Formula, System, Functional, Remark, Result
"thermal ALD of MoSi2 on Mo/Si-terminated tetragonal MoSi2(110) from MoF5, then Si2H6", "doses: 10 Pa for 2 s then 100 Pa for 10 s, with 5 s purges", a mean-field microkinetic model on optB88-vdW//rev-vdW-DF2 (worse than guessing on published processes), "this model missed its lab check; growth from the precursor alone may be false; some by-products' volatility is assumed; self-limited growth; the outcome rests on a by-product's vapour pressure, which is very unsure", net Mo atom uptake per ALD cycle at 200 °C 6.8 atoms/nm²; net Si atom uptake per ALD cycle at 200 °C 14 atoms/nm²
"thermal ALD of Mo on Mo(110) from Mo(acac)3, then CH3CH2I, then H2", "doses: 10 Pa for 2 s then 100 Pa for 10 s then 100 Pa for 10 s, with 5 s purges, acac: acetylacetonate", a mean-field microkinetic model on optB88-vdW//rev-vdW-DF2 (worse than guessing on published processes), "this model missed its lab check; the precursor already loosens a ligand as it lands; the model has no sink for the precursor's carbon, so any that stays limits growth; no growth of Mo, with solid MoC favoured; that may be false, as this functional puts deposition too far uphill", net Mo atom uptake per ALD cycle at 200 °C 0.00 atoms/nm²